First-principles data

Q: What does TM give for NaCu2LaSb2 (P-3m1) (remark: doubtful: it includes the strain energy of another functional's geometry)?
A: The ΔEf is -0.5 eV/atom.

Q: What does LDA give for hexagonal VRuGa (P6_3/mmc, #194)?
A: The electronic density of states near the Fermi level (within about 0.2 eV) is 0.715 states/eV per atom.

Q: What does PBEsol give for trigonal Sc9Al3O2 (P-3m1, #164) (-1.2% uniaxial deformation along [11-20]) (remark: doubtful: the average over energy may be far from the value at the Fermi level itself, and can even change the other way)?
A: The electronic density of states near the Fermi level (within about 0.4 eV) is 0.840 states/eV per atom.

Q: What does PBEsol give for hexagonal SrPdCu4 (P-6m2, #187) (under biaxial strain of +0.75% in the (0001) plane)?
A: The strain energy per atom is 0.442 meV per atom and the avg. in-plane stress (+ = tension) is 1.181 GPa.

Task: estimate the PET-OMat-S (machine-learned potential) result for Sc3Ag3VSe8 (R-3m) (remark: without LO-TO splitting).
Answer: top zone-centre optical mode 258 cm-1

Q: What does r2SCAN give for tetragonal Cu4S3 (I4_1/amd, #141)?
A: The R at 589 nm is 29.45 %, the RI at 589 nm is 2.004, the extinction coefficient at 589 nm is 1.529, the RI at 193 nm is 1.623 and the extinction coefficient at 193 nm is 0.985.

Q: What does r2SCAN give for orthorhombic Co5AgAl6 (Cmmm, #65)?
A: The ΔEf is -0.4 eV/atom.

Task: estimate the MACE-MPA-0+D3(BJ) (machine-learned potential) result for monoclinic MgGa2Se2S2 (C2, #5) (in the MgAl2Se2S2 lattice).
Answer: bulk modulus B0 51 GPa

Task: estimate the mBEEF result for rhombohedral VGaSe2 (R-3m, #166).
Answer: calculated energy gap 0.0 eV

Task: estimate the WC result for rhombohedral Ni2CuAl4 (R3m, #160).
Answer: electronic density of states near the Fermi level (within about 0.2 eV) 0.452 states/eV per atom

Q: What does MACE-MPA-0 (machine-learned potential) give for tetragonal Ti3TaRu3Co (P4mm, #99)?
A: The Hill-averaged shear modulus GH is 73.92 GPa, the VRH Young's modulus is 198.6 GPa, the single-crystal elastic constant C11 is 337.8 GPa, the single-crystal elastic constant C12 is 131.5 GPa, the single-crystal elastic constant C13 is 167.6 GPa and the single-crystal elastic constant C33 is 295.1 GPa.

Q: What does PBEsol give for FeAlSi2 (Cmcm)?
A: The ΔEf is -0.4 eV/atom.